{"compound": "rhombohedral LaAlO₃", "system": "fluorine at the oxygen position paired with hydrogen at an interstitial site, q = 0", "method": "DFT (r2SCAN)", "Bader charge of Al (one atom 1.9 Å from the defect's centre) [e]": 2.50, "Bader charge of Al (one atom 2.2 Å from the defect's centre) [e]": 2.52, "Bader charge of La (one atom 2.5 Å from the defect's centre) [e]": 2.10, "Bader charge of O (one atom 2.5 Å from the defect's centre) [e]": -1.56, "Bader charge of O (mean over 2 atoms 2.6 Å from the defect's centre) [e]": -1.56, "Bader charge of La (one atom 2.6 Å from the defect's centre) [e]": 2.10}
{"compound": "Ti₂AlN", "space_group": "P6₃/mmc, no. 194", "system": "V_Ti–B complex, B with 4 Al and 5 Ti neighbors, one Al having left its site to become an antisite on the Ti sublattice, including vacancy formation, B from B₂H₆ with H₂ as by-product, Ti chemical potential from pure Ti", "method": "RPBE on rescaled r2SCAN geometries", "remark": "not checked against measurements", "solution energy (without zero-point energy) [eV]": 4.18, "solution energy (with zero-point energy from r2SCAN) [eV]": 3.80}
{"compound": "bare tetragonal SrTiO3(001), TiO2-ended", "system": "ordered monolayer of the phosphonic acid C12H27O3P (R-PO(OH)2 → RPO3H* + H*, R = dodecyl, H* on a surface anion)", "method": "r2SCAN+rVV10 on rev-vdW-DF2 geometries", "remark": "not checked against measurements; a small difference, which magnifies errors", "reaction energy per added molecule (on going from 2.20 to 3.30 per nm², negative if favourable) [eV]": -4.9}
{"compound": "Si₅₂N₅₆H₁₆ supercell representing Si-rich amorphous SiN:H with 13 at% H", "system": "reaction Si-Si + H2 → Si-H + H-Si of one molecule with one Si-Si bond, one 2.26 Å bond screened for low saddle-point energy, nearest neighbours 3 N plus 1 Si for the attacked Si and 3 N plus 1 Si for the leaving Si, whose remaining bonds lie 96°, 109° and 122° from this one", "method": "r2SCAN+rVV10", "remark": "the glass is a bond-switching model", "zero-point correction to the energy of the molecule beside the bond before it reacts (relative to the free gas and the empty glass) [eV]": 0.04, "zero-point correction to the reaction energy (from the free gas and the empty glass) [eV]": 0.23}
{"compound": "Co", "space_group": "Fm-3m, no. 225", "system": "free-standing [111] nanowire (d = 0.47 nm), 10 atoms/cell", "method": "RPBE on rescaled PBEsol geometries", "remark": "partly reconstructed from the ideal cut; a lower magnetic state may have been missed", "density of states at the Fermi level [states/(eV atom)]": 0.869}
{"compound": "β-Ga₂O₃", "system": "niobium at the gallium position, charge +1, spin 1/2, on the Ga site with 6 O at a mean 2.00 Å, about Cs symmetry, nucleus: Ga with 4 O at 1.82 to 1.88 Å, 3.49 Å from the atom with the most spin, mean of 2 alike", "method": "r2SCAN on HSE06 geometries", "quadrupole coupling eQVzz/h of ⁶⁹Ga [MHz]": 18.2, "net spin on the atom (in its Voronoi cell) [electrons]": 0.001}
{"compound": "β-Si₃N₄(0001) with surface densities of 6.0 nm⁻² for NH₂ and 6.0 nm⁻² for NH", "system": "band of the N-H stretch of hydrogen-bonded NH2 bonded to Hf and Si (the lower in wavenumber of 2 such; one mode per cell) at the reacting site after the step N-HfCl3* + NH3 → N-HfCl2(NH2)* + HCl (earlier: HfCl4 binds at N-H and loses Cl as HCl), slab model with a cell area of 1.5 nm²", "method": "rev-vdW-DF2", "remark": "not checked against measurements; the product may have lower forms", "infrared intensity (per cell, field normal to the surface) [km/mol]": 19}
{"compound": "elementary step *SiCl₃CH₂CHCH₂ → *SiCl₂CH₂CHCH₂ + *Cl on the Ni/Si-terminated (010) facet of NiSi in the cell setting with b < a < c", "method": "harmonic transition-state theory on optB88-vdW//rev-vdW-DF2", "remark": "the same calculation in rev-vdW-DF2 missed its lab check on barriers; the saddle is mainly another motion than the bond's breaking", "log10 of the forward rate constant in s⁻¹ (200 °C)": 6.9, "log10 of the forward rate constant in s⁻¹ (300 °C)": 7.9, "log10 of the forward rate constant in s⁻¹ (400 °C)": 8.5, "log10 of the backward rate constant in s⁻¹ (300 °C, per site at unit coverages)": -1.1, "log10 of the reaction probability per collision from the gas (300 °C)": 0.0}
{"compound": "ZrB₂", "space_group": "P6/mmm, no. 191", "system": "indium diffusion via vacancies, replacing zirconium, with a zirconium-site vacancy as its partner", "method": "PBEsol on r2SCAN geometries", "remark": "not checked against measurements; activation energies built on it missed their lab check", "migration barrier (within the (001) plane) [eV]": 5.36, "upper bound on the migration barrier (in all three dimensions) [eV]": 8.71, "top of the highest hop in which the guest moves (above the lowest guest-vacancy pair) [eV]": 0.92}
{"compound": "Ti₂CN", "space_group": "I4₁/amd, no. 141", "system": "cadmium at the titanium position, ordered alloy", "method": "DFT (r2SCAN)", "Bader charge of Cd [e]": 0.99, "magnetic moment of Cd [μB]": 0, "relaxation volume [Å³]": 7.1, "shortest Cd-C distance [Å]": 2.24, "shortest Cd-N distance [Å]": 2.30}
{"compound": "aqueous-phase Si–N bond cleavage by H2O in the silicon nitride model cluster Si(OH)₃-NHSiH₃", "system": "pure water, 6 explicit water molecules added, via the associative pathway", "method": "r2SCAN-D4/SMD//B3LYP-D4", "remark": "this method missed its lab check", "Gibbs energy of the reactant complex relative to the separated reactants (25 °C) [kJ/mol]": 2.2, "Gibbs energy of the first transition state relative to the separated reactants (Si-O forms, 25 °C) [kJ/mol]": 59.8, "Gibbs energy of the intermediate relative to the separated reactants (adduct, 25 °C) [kJ/mol]": 56.1, "Gibbs energy of the second transition state relative to the separated reactants (Si-N breaks, 25 °C) [kJ/mol]": 57.4, "Gibbs energy of the product complex relative to the separated reactants (25 °C) [kJ/mol]": -30.2}
{"compound": "an extra O atom in amorphous Ta39Al14N47", "system": "in one cell, at the highest saddle of the easiest endless path, with nearby atoms Ta 2.01, Ta 2.03, Ta 2.11, Ta 2.45 Å away, without zero-point energy", "method": "DFT (r2SCAN)", "remark": "not checked against measurements; a lower path may have been missed; for H in metallic glasses such barriers are mostly above the measured ones; a learned potential made the glass", "activation energy of permeation (per atom, from triplet O2 gas) [eV]": -1.57}
{"compound": "ZrSiO₄", "space_group": "I4₁/amd, no. 141", "system": "nickel at an interstitial site", "method": "r2SCAN with HSE06 band edges", "remark": "a lower state may be missing; less sure for a partly filled d or f shell; the carriers may be the host's own; a charge may not be stable; the host's gap may be too narrow", "transition level above valence band (0/-2) [eV]": 5.74, "transition level below conduction band (0/-2) [eV]": 0.71}
{"compound": "diffusion of the pair of substitutional C and a vacancy on N sites along the Σ13 (510)[001] symmetric tilt grain boundary in rock-salt TiN", "method": "RPBE", "remark": "not checked against measurements", "segregation energy from the same defect in bulk TiN (negative if bound) [eV]": -0.12}
{"compound": "Ta", "space_group": "Im-3m", "system": "dissolved Rh", "method": "RPBE on r2SCAN geometries", "remark": "the same calculation in r2SCAN missed its lab check on differences between solutes", "equilibrium activation energy of diffusion by vacancies, from its most stable site [eV]": 4.26}
{"compound": "t-PbTiO₃(001) (space group P4mm) between Co-terminated CoAl(001) electrodes in short circuit", "system": "16-cation-plane film, TiO₂-terminated at the bottom and PbO-terminated at the top, CoAl (CsCl type) strained to the film in-plane lattice, sharp interfaces, single domain, polarization up toward the top electrode, plane numbering starting at the interface the polarization points away from", "method": "r2SCAN+rVV10", "remark": "not checked against measurements", "mean cation Bader charge in cation plane 1 [e]": 2.21, "mean cation Bader charge in cation plane 2 [e]": 1.44, "mean cation Bader charge in cation plane 3 [e]": 2.30, "mean cation Bader charge in cation plane 4 [e]": 1.43, "mean cation Bader charge in cation plane 5 [e]": 2.30, "mean cation Bader charge in cation plane 6 [e]": 1.43}
{"compound": "a single Mg adatom at an A step (with a square microfacet) of Ir(111)", "method": "transition-state theory on PBEsol with r2SCAN+rVV10's prefactor", "remark": "the same calculation in r2SCAN+rVV10 missed its lab check on barriers", "rate per path of hopping on the terrace (25 °C) [s⁻¹]": 4e+10, "rate per path of hopping on the terrace (100 °C) [s⁻¹]": 9.5e+10}
{"compound": "gaseous ZnBr2", "system": "name: zinc dibromide", "method": "G0W0@ωB97X-D3(BJ)//ωB97X-D3(BJ)", "binding energy of occupied level 1 (counted from the highest, with levels of like energy grouped) [eV]": 10.9}
{"compound": "monoclinic HfO₂", "system": "carbon at the oxygen position paired with tungsten at the hafnium position, charge +1, spin 1/2, on the O site with 4 Hf at a mean 2.20 Å, about C1 symmetry, nucleus: O with 1 W at 1.96 Å and 2 Hf at 2.15 to 2.16 Å, 2.62 Å from the atom with the most spin", "method": "hybrid DFT (HSE06)", "remark": "this charge is never the stable one", "principal ¹⁷O hyperfine value (smallest in size) [MHz]": -4.58, "principal ¹⁷O hyperfine value (middle in size) [MHz]": -5.95, "principal ¹⁷O hyperfine value (largest in size) [MHz]": -20.6, "core-polarization part of the isotropic ¹⁷O hyperfine coupling [MHz]": 3.73}
{"compound": "amorphous In-Ga-O with In:Ga = 1:5", "system": "Ga atom (bonded to 4 O at 1.86 to 1.92 Å), pristine, quenched model 8", "method": "DFT (r2SCAN)", "remark": "such values missed their lab check; a learned potential made the glass", "quadrupole coupling C_Q of ⁷¹Ga [MHz]": -11.6, "field-gradient asymmetry η": 0.53}
{"compound": "In-Ga-Zn oxide (amorphous, 3:1:1 metal atomic ratio)", "system": "O atom (bonded to 1 In and 1 Ga at 1.81 to 2.04 Å), pristine, quenched model 8", "method": "HSE06 on r2SCAN geometries", "remark": "such values missed their lab check; a learned potential made the glass", "quadrupole coupling C_Q of ¹⁷O [MHz]": 5.38}
{"compound": "H₃O⁺-assisted hydrolysis of GaCl₂(H₂O)–OGa(OH)₂(H₂O) (a cluster mimicking Ga₂O₃) at the Ga–O bond in water", "system": "3 more waters included explicitly, 1 mol dm⁻³ etchant, proceeds by hydrolysis", "method": "B3LYP-D4/C-PCM", "remark": "this method missed its lab check; the metal has fewer neighbors than in many solids, so may react far more easily than its film; the metal may hold too few waters; ωB97M-V's barriers on metals are below measured ones; forms with a further bridge, which can be much lower, were left out", "Gibbs energy rise at 25 °C (between the two points that set ωB97M-V's barrier) [kJ/mol]": 34.5}
{"compound": "gas-phase insertion Pt(MeCp)(CH3)3 + GeH2 → Pt(GeH2CH3)(MeCp)(CH3)2", "method": "ωB97X-D3(BJ)", "Hirshfeld charge on the Pt in the product [e]": 0.39, "Hirshfeld charge on the Ge in the product [e]": 0.20}
{"compound": "Al₃O₃N in non-crystalline form", "system": "reaction Al-N + H2 → Al-H + H-N of one molecule with one Al-N bond, at one bond of length 2.04 Å chosen for a low saddle-point energy, nearest neighbours 1 O and 3 N for the attacked Al and 4 Al for the leaving N (at 107°, 110° and 112° relative to the bond)", "method": "PBE0-D3(BJ) on r2SCAN+rVV10 geometries", "remark": "a learned potential made the glass", "calculated gap of the cell at Γ (before the molecule comes) [eV]": 5.61, "calculated gap of the cell at Γ (with the molecule beside it, before it reacts) [eV]": 5.72, "calculated gap of the cell at Γ (at the transition state) [eV]": 5.50, "calculated gap of the cell at Γ (in the product) [eV]": 5.86}